## Mn2Co2Al7 (C2/m, #12)
r2SCAN results
bulk modulus: 122 GPa